Calculated properties

Task: estimate the HSE06 result for In5AlAsP5 in #146.
Answer: computed band gap 1.65 eV